DFT results

* [TiF(OH)₃(H₂O)₂]⁻(aq), distorted octahedral, doublet: ωB97M-V/SMD//B3LYP-D4 with no outer waters partial charge on Ti from IAO population analysis 1.33 e, net charge on the F ligand from IAO population analysis -0.67 e, IAO charge per coordinated H2O (avg.) 0.10 e, IAO group charge averaged over the hydroxide ligands -0.62 e, charge of the most positive hydrogen atom in the intrinsic atomic orbital basis 0.422 e, spin population on Ti 0.97